First-principles data

crystal & symmetry & case & functional & remark & result \\
\hline
S5Sb2Zn2 & #194 & - & r2SCAN+rVV10 & - & mass density 4.36 g cm⁻³; formation energy ΔEcp relative to the most competing phases 135 meV per atom; cohesion energy 3.18 eV/atom \\
Ag2CdGeO4 & C2/m & - & r2SCAN & - & V/N 13.5 Å^3/atom \\
Rb2CuVO4 & Pnma & - & r2SCAN & - & V/N 18.4 Å^3/atom \\
Ge3MoSr3V2 & #25 & - & r2SCAN & - & E_f -0.41 eV/atom \\
InScZn & #216 & - & the relaxation of a second structure type (r2SCAN) & - & change in DFT band gap on transformation to the ZrBeSi-type structure 0.00 eV; relative volume change on going to the ZrBeSi-type phase -7.0 % \\
RbBaNbO4 & Pnma & - & G0W0@r2SCAN & - & computed Eg,dir − Eg (G0W0, no excitonic effects) 0.00 eV \\
Y3Fe4Ge2Si4 & Cmmm & - & r2SCAN & - & E_f -0.56 eV/atom \\
TiNi6Si & Fm-3m & - & r2SCAN & - & V/N 10.9 Å^3/atom \\
Fr4HgSb2 & #166 & - & G0W0 with spin-orbit coupling & - & computed Eg 1.26 eV \\
HMnSiTh & #129 & - & r2SCAN & - & computed Eg 0.00 eV \\
Cu2CoSbO5 & C2/m & - & r2SCAN+U+rVV10 & - & mass density 5.97 g cm⁻³; formation energy ΔEcp relative to the most competing phases 108 meV per atom \\
Pd8TiV3 & #47 & double counting: fixed, bands: r2scan, kelvin: 600 & r2SCAN+DMFT at 600 K with a fixed double counting, paramagnetic & - & paramagnetic DMFT band gap 0.0 eV; DMFT mass renormalization 1.41; largest dynamically screened local magnetic moment along a single axis in the paramagnetic phase (DMFT) 0.64 Bohr magnetons \\
1T-Se2Ti & #164 & - & PBEsol+DMFT at 600 K with a fixed double counting & - & proportion of states on the magnetic ions at the poorer edge of the DMFT band gap, defined as 0 if the gap is absent or set by a broad band 0.00 % \\
Ba2(AsO4)F & C2/m & - & r2SCAN & - & mass density 5.39 g cm⁻³; formation energy ΔEcp relative to the most competing phases 16 meV per atom; cohesion energy 5.22 eV/atom \\
C10CaMg8N20Tc(01-12) & #164 & - & r2SCAN & - & work function φ 4.08 eV \\
AuMgTi2 & #129 & - & r2SCAN & - & V/N 18.0 Å^3/atom \\
Al3IrMo & #189 & - & r2SCAN & - & magnetic moment per atom 0.00 μ_B/atom \\
CHPNF5 & #62 & - & HSE06+D3 & - & computed direct band gap 9.12 eV; mass density 1.94 g cm⁻³; formation energy ΔEcp relative to the most competing phases 208 meV per atom \\
AgAsSe3 & #14 & - & r2SCAN+rVV10 & - & magnetic moment per atom 0.00 μ_B/atom \\
BaRh2SiS6 & P21/c & - & r2SCAN & - & mass density 4.21 g cm⁻³; formation energy ΔEcp relative to the most competing phases 61 meV per atom; cohesion energy 4.57 eV/atom \\
BiLi3MgTe & #160 & - & r2SCAN+rVV10 & - & magnetic moment per atom 0.00 μ_B/atom \\
Mo2B2O9 & Pm & (110) surface & r2SCAN & may be polar & surface energy 0.41 J/m² \\
Co3Th & #166 & - & r2SCAN & - & mass density 11.17 g cm⁻³; formation energy ΔEcp relative to the most competing phases 52 meV per atom; cohesion energy 5.08 eV/atom; total DOS at the Fermi energy 0.70 per eV per atom \\
AlS3Ti & #141 & - & r2SCAN+U+rVV10 & - & V/N 19.5 Å^3/atom \\